DFT-PBEsol predicts that interstitial Ta in diamond cubic Si [Fd-3m] (charge +2, 3 unpaired electrons) has a tantalum–silicon distance for the 4 closest silicon neighbors of 2.49 angstrom, a Ta–Si stretching force constant for the 4 nearest Si neighbors of 7.7 eV/Å², a distance from Ta to each of its 5th through 10th closest Si neighbors of 2.77 angstrom and a Ta–Si stretching force constant for the 5th to 10th nearest Si atoms of 3.1 eV/Å².